When PbSe2 (space group Pnnm) is calculated with HSE06, the calculated band gap Eg is 0.70 eV.